Computed values

Crystal  Space group  Functional  Result
CsAuF3  C2/m  r2SCAN  closest Au–F contact distance 1.96 Å; closest Cs–F contact distance 3.00 Å
Hg₂ReO₅(OH)  Cm  r2SCAN+rVV10  closest O–H contact distance 1.01 Å; closest Re–O contact distance 1.72 Å; closest Hg–O contact distance 2.03 Å
caesium hexafluorobromate  R-3  r2SCAN  closest Br–F contact distance 1.88 Å; closest Cs–F contact distance 3.13 Å
PdRhTiSe4  Cm  r2SCAN  closest Ti–Se contact distance 2.44 Å; closest Rh–Se contact distance 2.51 Å; closest Pd–Se contact distance 2.53 Å
Pd₄Pt₂Ga  P1  r2SCAN  closest Pd–Ga contact distance 2.59 Å; closest Pt–Ga contact distance 2.64 Å; closest Pd–Pt contact distance 2.69 Å; shortest Pd–Pd distance 2.70 Å; shortest Pt–Pt distance 2.73 Å
ordered CuTe₀.₅S₀.₅  R3m  r2SCAN  closest Cu–S contact distance 2.19 Å; closest Cu–Te contact distance 2.53 Å
V2PtN  Cmcm  r2SCAN  closest V–N contact distance 1.97 Å; closest V–Pt contact distance 2.60 Å
Na₂GaPuBr₆  R3  r2SCAN+rVV10  closest Pu–Br contact distance 2.87 Å; closest Na–Br contact distance 2.90 Å; closest Ga–Br contact distance 3.01 Å
Nb₄AgSnC₂  P-6m2  r2SCAN  closest Nb–C contact distance 2.17 Å; closest Nb–Ag contact distance 2.98 Å; closest Nb–Sn contact distance 2.99 Å
LuSc2N3  P-3m1  r2SCAN  closest Sc–N contact distance 2.27 Å; closest Lu–N contact distance 2.33 Å
Mg₁₄NiSn  Amm2  r2SCAN  closest Mg–Ni contact distance 2.91 Å; closest Mg–Sn contact distance 2.98 Å; shortest Mg–Mg distance 3.00 Å
RbCuCrTe₂Se  P2₁/m  r2SCAN+rVV10  closest Cu–Se contact distance 2.44 Å; closest Cr–Se contact distance 2.53 Å; closest Cu–Te contact distance 2.56 Å; closest Cr–Te contact distance 2.74 Å; closest Rb–Se contact distance 3.41 Å
LiAgHgBr4  Imma  r2SCAN+rVV10  closest Hg–Br contact distance 2.65 Å; closest Li–Br contact distance 2.72 Å; closest Ag–Br contact distance 2.82 Å
FeCl₆  P-1  r2SCAN+U+rVV10  shortest Cl–Cl distance 2.08 Å; closest Fe–Cl contact distance 2.33 Å
NbFeCo  Imma  r2SCAN  closest Fe–Co contact distance 2.41 Å; closest Nb–Co contact distance 2.78 Å
ordered BaIn₀.₅Ga₁.₅  Fmmm  r2SCAN  shortest Ga–Ga distance 2.53 Å; closest In–Ga contact distance 2.71 Å; closest Ba–Ga contact distance 3.62 Å; closest Ba–In contact distance 3.68 Å
Rb2LiAlAs2  Ibam  r2SCAN+rVV10  closest Al–As contact distance 2.52 Å; closest Li–As contact distance 2.73 Å; closest Rb–As contact distance 3.45 Å
MgNbIrCu  F-43m  r2SCAN  closest Mg–Cu contact distance 2.70 Å; closest Mg–Ir contact distance 2.70 Å; closest Nb–Ir contact distance 2.70 Å
PaPu₂F₁₁  Ibam  r2SCAN+U  closest Pa–F contact distance 2.22 Å; closest Pu–F contact distance 2.24 Å
gadolinium scandium oxide  R-3c  r2SCAN  closest Sc–O contact distance 2.08 Å; closest Gd–O contact distance 2.23 Å
Mg₂CoWO₆  R3  r2SCAN+U  closest W–O contact distance 1.87 Å; closest Mg–O contact distance 2.00 Å; closest Co–O contact distance 2.01 Å
BaSr₂H₆  Immm  r2SCAN  closest Sr–H contact distance 2.55 Å; closest Ba–H contact distance 2.67 Å
Mg₂NiZn  Imm2  r2SCAN  closest Ni–Zn contact distance 2.41 Å; closest Mg–Ni contact distance 2.66 Å
C8H10Cl2N6Zn  C2/c  r2SCAN+rVV10  closest N–H contact distance 1.01 Å; closest C–H contact distance 1.08 Å; closest C–N contact distance 1.32 Å; closest Zn–N contact distance 2.03 Å; closest Zn–Cl contact distance 2.24 Å
CdIr₂S₄  Fd-3m  r2SCAN  closest Ir–S contact distance 2.38 Å; closest Cd–S contact distance 2.54 Å
Tl₂GaBr₃  Immm  r2SCAN+rVV10  closest Ga–Br contact distance 3.10 Å; closest Tl–Br contact distance 3.25 Å
Eu₂Pt₂O₇ pyrochlore  -  r2SCAN  closest Pt–O contact distance 2.03 Å; closest Eu–O contact distance 2.23 Å
La₅AgTi₂O₇S₅  Pnma  r2SCAN  closest Ti–O contact distance 1.81 Å; closest La–O contact distance 2.33 Å; closest Ti–S contact distance 2.36 Å; closest Ag–S contact distance 2.48 Å; closest La–S contact distance 2.91 Å
Pu₃MgAu₄  Pmmm  r2SCAN  closest Mg–Au contact distance 2.89 Å; closest Pu–Au contact distance 3.15 Å; shortest Pu–Pu distance 3.15 Å
La₄Rh₃  R-3m  r2SCAN  closest La–Rh contact distance 3.05 Å
Rb₅O₂Cl  I4/mcm  r2SCAN+rVV10  closest Rb–O contact distance 2.67 Å; closest Rb–Cl contact distance 3.39 Å
calcium manganate  Cmcm  r2SCAN+U  closest Mn–O contact distance 1.89 Å; closest Ca–O contact distance 2.30 Å